Simulation summary

C16H10N2OS (P-1, No. 2); hybrid DFT (HSE06); computed minimum direct energy gap: 2.49 eV; computed band gap with SOC: 2.49 eV
CrBr2F2 (Cmmm, No. 65); hybrid DFT (HSE06); computed band gap: 1.02 eV
Cu2ZnTiS4 (I-42m); DFT (r2SCAN); magnitude of e²qQ/h at the Zn site: 3.20 MHz; max. NQR freq. (Zn): 0.960 MHz; EFG tensor eigenvalue V_zz for Ti: 1.13 ×10²¹ V/m²; EFG asymmetry parameter η at the Ti site: 0.00; magnitude of e²qQ/h at the Ti site: 6.74 MHz; max. NQR freq. (Ti): 1.44 MHz
Ti3Zn2In (P4/mmm); DFT (r2SCAN); DOS at the Fermi level: 0.40 per eV per atom